With r²SCAN-L, we obtain for AgSb (I41/amd) (remark: doubtful) an average Fermi velocity of 7.794 10⁵ m/s.
Calculations on SrSbAs (P3m1) (lattice fixed to that of BaSbAs) with WC (remark: doubtful) yield an average Fermi velocity of 5.564 10⁵ m/s.
Calculations on 1T-PdSe2 (P-3m1) (at 5 GPa) with HSE (remark: doubtful) yield an average Fermi velocity of 5.935 10⁵ m/s.
With HISS, we obtain for IrRhMo2 (Pmmm) an average Fermi velocity of 7.949 10⁵ m/s.